Computed values

With r²SCAN, we obtain for tetragonal B1 Ca1 N1 Ni1 [P4/nmm] an incompressibility of 138 GPa.

Calculations on orthorhombic Mo1 Ru2 W1 [Pmmm] with PET-OMat-S (machine-learned potential) yield an incompressibility of 276 GPa.

Calculations on tetragonal Co1 Rh2 Zn1 [P4/mmm] with PBEsol yield an incompressibility of 210 GPa.

With SOGGA11, we obtain for rhombohedral O3 Ru1 Sb1 [R3c] an incompressibility of 169 GPa.

With PBEsol, we obtain for Ag2ZnPbS4 [I-4] an incompressibility of 63 GPa.

Calculations on Ti2Au2InGa3 [Fmmm] with HSE06 yield an incompressibility of 123 GPa.

Calculations on VNi5 [P-62m] with MACE-MPA-0 (machine-learned potential) yield an incompressibility of 218 GPa.

With MACE-MPA-0 (machine-learned potential), we obtain for tetragonal Al1 Ni2 W1 [P4/mmm] an incompressibility of 232 GPa.

With PBEsol, we obtain for rhombohedral Ca2 Ni3 Pt1 [R-3m] an incompressibility of 118 GPa.

Calculations on trigonal sodium aluminum molybdate [P-3m1] with PET-MAD-S 1.6 (machine-learned potential) yield an incompressibility of 54 GPa.

Calculations on TaNb2Rh3 [P4/mmm] with MACE-MPA-0 (machine-learned potential) yield an incompressibility of 220 GPa.

With PBEsol, we obtain for CaPb4Se5 [I4/m] an incompressibility of 53 GPa.

Calculations on cubic CaSiO3 perovskite [Pm-3m] with AFQMC yield an incompressibility of 246 GPa. As measured, it has a bulk modulus of 232 GPa (perovskite, 298 K, isothermal).

With HSE06, we obtain for tetragonal Ni2 Pt1 Si3 [P4/mmm] an incompressibility of 191 GPa.

With MACE-MPA-0 (machine-learned potential), we obtain for monoclinic Co1 Ni1 V10 [C2/m] an incompressibility of 194 GPa.

Calculations on tetragonal Lu1 Os1 Si3 [I4mm] with HSE06 yield an incompressibility of 141 GPa.

Calculations on tetragonal Ba1 Ga2 Te4 [P4/nbm] with PET-OMAD-S (machine-learned potential) yield an incompressibility of 23 GPa.

Calculations on IrCoNi2Si2 [P4mm] with SevenNet-l3i5 (machine-learned potential) yield an incompressibility of 234 GPa.

With PET-OMAD-S (machine-learned potential), we obtain for cubic Al4 N3 P1 [P-43m] an incompressibility of 158 GPa.

Calculations on rhombohedral Ir1 Na1 Se2 [R3m] with PBEsol yield an incompressibility of 63 GPa.

Calculations on rhombohedral Al3 As3 Bi2 In2 [R3m] with PET-OMat-S (machine-learned potential) yield an incompressibility of 43 GPa.

With PBEsol, we obtain for cubic Ca1 Cl8 Sr3 [Pm-3m] an incompressibility of 40 GPa.

Calculations on CaYSbS [R3m] with PET-OMAD-S (machine-learned potential) yield an incompressibility of 56 GPa.

With MACE-MPA-0 (machine-learned potential), we obtain for tetragonal Ag2 Hg1 S4 Sn1 [I-42m] an incompressibility of 48 GPa.

Calculations on hexagonal As1 Ba1 [P-6m2] with PBEsol yield an incompressibility of 36 GPa.

Calculations on tetragonal Ir1 Pt1 W2 [I4/mmm] with PET-OMat-S (machine-learned potential) yield an incompressibility of 300 GPa.

With PBEsol, we obtain for Sr3CaRu4P4 [I4mm] an incompressibility of 43 GPa.

Calculations on monoclinic C3 Hf2 N1 Ti4 [C2] with PET-OMat-S (machine-learned potential) yield an incompressibility of 177 GPa.

With PBEsol, we obtain for tetragonal Cu1 O1 P1 Pd1 [P4/nmm] an incompressibility of 116 GPa.

Calculations on tetragonal Br5 Cl1 Cs2 Ge1 [I4mm] with PBEsol yield an incompressibility of 11 GPa.

With MACE-MPA-0 (machine-learned potential), we obtain for trigonal Cd1 Co2 O3 [P3m1] (remark: not the ground state) an incompressibility of 125 GPa.

Calculations on tetragonal Ba1 Ni4 Si4 Sr3 [I4mm] with PBEsol yield an incompressibility of 28 GPa.